Computed values

HSE06 ΔSCF on r²SCAN geometries run on c-boron nitride, interstitial N (N(i)), charge -1, atom: B with 4 N at 1.39 to 1.63 Å, 1.4 Å from the defect (remark: such values missed their lab check, which had only other elements) finished: B 1s binding energy shift with respect to the pristine bulk = -1.75 eV